DFT results

## C₆Si₃TaTi₂ in P3m1, no. 156
DFT (PBEsol) results
elastic constant C44: 34.93 GPa
Poisson's ratio (Hill average): 0.336
longitudinal speed of sound in a polycrystal: 7.581 km/s
transverse speed of sound in a polycrystal: 3.767 km/s
elastic Debye temperature: 553.6 K